Simulation summary

At the r2SCAN+rVV10 level, the (11-1) surface plane of baddeleyite-type NbON in P2_1/c shows a surface energy γ of 1.57 J/m^2.
According to DFT-r2SCAN, the (100) surface plane of RbAsOF2 in P2_12_12_1 (remark: perhaps lowered by a distortion) has a surface energy γ of 0.23 J/m^2.
According to r2SCAN+rVV10, the (010) surface plane of HgZn2 intermetallic in Cmcm has a surface energy γ of 0.82 J/m^2.
At the DFT-r2SCAN level, the (111) surface plane of barium gold fluoride BaAuF in P4/nmm shows a surface energy γ of 0.46 J/m^2.
According to DFT-r2SCAN, the (111) surface of Zr4Ni4GaGe2As in I-42m (no spin) (remark: may be polar) has a surface energy γ of 2.20 J/m^2.
At the r2SCAN+rVV10 level, the (102) surface plane of GeIrS in P2_1/c shows a surface energy γ of 1.58 J/m^2.
According to DFT-r2SCAN, the (101) surface plane of vanadium iridium silicide V6IrSi in P-4m2 has a surface energy γ of 2.87 J/m^2.
According to DFT-r2SCAN, the (0001) surface plane of scandium magnesium boride ScMgB4 in P6/mmm has a surface energy γ of 2.03 J/m^2.